DFT results

- DyCuAl (P$\bar{6}$2m): r2SCAN meta-GGA phonon energy at which the cumulative resistivity at 77 K reaches 50% of its total 11 meV